CdIrAsO6 [P-31c, no. 163] by r2SCAN -> magnetic moment 0.0 μB/atom